Simulation summary

According to DFT (LDA), the point defect V_Ni⁰ in NiPdGe (No. 129) (24-atom simulation cell) has a N(E) within ~0.4 eV of EF of 0.240 states/eV per atom.

According to rev-vdW-DF2, the point defect As_Ge in germanium (Ge) (doped with 6.25% arsenic) has a N(E) within ~0.4 eV of EF of 0.191 states/eV per atom.

According to rev-vdW-DF2, Mo3TaS6Se2 (No. 6) (remark: doubtful: the average over energy may be far from the value at the Fermi level itself, and can even change the other way) has a N(E) within ~0.4 eV of EF of 0.253 states/eV per atom.

According to DFT-PBE, the point defect O_N in La2NP (No. 166) (+1% biaxial strain in the (0001) plane (cubic {111}), 1 in 7 substituted) has a N(E) within ~0.4 eV of EF of 0.138 states/eV per atom.